DFT results

Task: estimate the r²SCAN+rVV10 result for O3 Pb1 V1 (I41md).
Answer: maximum local moment m_max 0.41 μ_B, saturation magnetic polarisation Js 0.09 T, absolute spin polarisation at the Fermi level 82 % and energy of the lowest non-ferromagnetic order relative to the ferromagnetic state 8 meV per magnetic atom

Task: estimate the r2SCAN meta-GGA result for Cu2SO4 (dicopper sulfate) (Fddd).
Answer: computed VBM–CBM gap 1.7 eV

Q: What does r2SCAN meta-GGA give for Tl2HgZnF6 (R-3) (gap: HSE06, wavelength: 589, thickness: 500)?
A: The computed EP at the smallest direct gap is 0.00 eV.

Task: estimate the r²SCAN+D3 result for Hf1 Mg1 S3 (R-3).
Answer: computed VBM–CBM gap 2.1 eV

Task: estimate the HSE06 hybrid DFT result for Ba2 O10 Rb1 Ta3 (I4mm).
Answer: computed Eg^dir 2.89 eV

Task: estimate the r2SCAN meta-GGA result for Na3TaO4 (sodium orthotantalate) (C2/c).
Answer: heat of formation -2.5 eV atom⁻¹

Q: What does r2SCAN meta-GGA give for BaZr(BO3)2 (barium zirconium borate) (R-3)?
A: The ρ_calc is 4.37 g/cc, the energy relative to the most stable decomposition products is -29 meV per atom and the energy of cohesion is 6.89 eV atom⁻¹.

Q: What does HSE06 hybrid DFT give for NaCo2CrS4 (P3m1)?
A: The Eg^HSE06 is 2.27 eV.